Crystal & Space group & Case & Functional & Result \\
\hline
Se4 Sn1 Ta1 & P2/m & +1.5% uniaxial deformation along [001] & PBE+D3(BJ) & electronic DOS g(E$_{F}$) 0.501 states/eV per atom; E$_{strain}$ 1.638 meV/atom; uniaxial normal stress (compression negative) 1.343 GPa \\
delta-tungsten mononitride & - & - & r2SCAN & electronic DOS g(E$_{F}$) 0.506 states/eV per atom; average v$_{F}$ 7.182 10⁵ m/s \\
B1 In2 O1 Zr4 & P-3m1 & - & r2SCAN & electronic DOS g(E$_{F}$) 0.536 states/eV per atom \\
TiNbO4 & I-4m2 & at 5 GPa & PBEsol & electronic DOS g(E$_{F}$) 0.656 states/eV per atom \\